1. O4SiSn (#51): DFT-PBE calculated band gap 2.14 eV